DFT results

Calculations on Ru₇Al in Fm3̄m with PBEsol yield an electronic density of states near the Fermi level (within about 0.2 eV) of 1.138 states/eV per atom.